With r2SCAN meta-GGA, we obtain for Al solute at the Σ5(310)[001] STGB in bcc W (Γ = 1/0.79 atoms/nm²) (remark: not checked against measurements) a solute segregation energy at the fracture surface, lowest-energy site of both surfaces, relative to a substitutional site in bulk W (negative means attraction to the surface) of -2.04 eV.